| Formula | Symmetry | System | Functional | Result |
|---|---|---|---|---|
| CoNbSi | #62 | - | r²SCAN | N(EF) 0.25 per eV per atom |
| BaRhSn4 | Cmcm | 119Sn Mössbauer spectrum | r²SCAN | mean IS (vs. CaSnO3 or SnO2) 2.32 mm/s |
| VCl2·2H2O | #12 | - | r2SCAN+U+rVV10 | magnetic moment per atom 0.0 μB/atom |
| Al2Ca3Pt7 | #166 | - | r²SCAN | L* value 83; CIELAB a* -1; CIELAB yellow-blue coordinate b* 3; chroma C* 3 |
| C16H12 | #14 | - | HSE | calculated minimum direct band gap 3.51 eV; calculated band-gap energy (incl. SOC) 3.42 eV |
| Rh5WZn4 | #123 | - | r²SCAN | reflectivity at 450 nm 52 %; reflectivity at 550 nm 54 %; reflectivity at 633 nm 58 %; reflectivity at 650 nm 59 % |
| Sc2TiGaC | P4/mmm | - | r²SCAN | Ga 4p electron count per atom (filled states) 2.8; Ga 4p-band center vs. EF (occupied states) -1.88 eV; C 2p electron count per atom (filled states) 3.5; C 2p-band center vs. EF (occupied states) -3.08 eV |
| IrO4Rb4 | #12 | - | r²SCAN | ΔE to next VB (same spin) 0.51 eV |
| Ba3Ga3Si2 | #63 | - | r²SCAN | volume-specific absorption cross-section σ_abs/V of a small sphere in H₂O (400–700 nm) 15 μm²/μm³; volume-specific absorption cross-section σ_abs/V of a small sphere in H₂O (700–1350 nm) 6.0 μm²/μm³ |
| FrEuPS4 | P21/m | - | r2SCAN+rVV10 | Eu 5d electron count per atom (filled states) 1.3; Eu 4f electron count per atom (filled states) 6.9; band center ε_4f − E_VBM of occupied Eu states -0.11 eV; P 3p electron count per atom (filled states) 2.8; S 3p electron count per atom (filled states) 4.6; band center ε_3p − E_VBM of occupied S states -4.30 eV |
| Ca4IrZn | #15 | - | r²SCAN | formation enthalpy -0.3 eV atom⁻¹ |
| Li2O3Se | #2 | - | r2SCAN+rVV10 | second-order elastic constant C45 0.8 GPa; second-order elastic constant C46 2.4 GPa; second-order elastic constant C56 3.9 GPa |